DFT results

DD-PBE0 on HSE06 geometries gives O on N's site next to a vacancy of Ga in wurtzite GaN in P63mc (charge +1, spin 3/2, about Cs symmetry, nucleus: Ga with 4 N at 1.93 to 1.95 Å, 1.94 Å from the atom with the most spin, mean of 2 alike) (remark: a state with opposed spins is lower; the ground state is unsure; the isotropic part lacks core polarization) a gallium-69 contact hyperfine constant of -32.7 MHz and an anisotropic part (A∥ − a_iso)/2 of the ⁶⁹Ga hyperfine interaction of 0.34 MHz.